{"formula": "Al3U", "sg": "Pm-3m, No. 221", "case": "Sn-on-Al substitution, substitution level 1/24", "xc": "HSE06", "remark": "not the ground state; doubtful", "net spin magnetic moment per cell [μB]": 23.71}